- GaAl2B2Sb5 (No. 44): BEEF-vdW calculated Eg (direct) 0.198 eV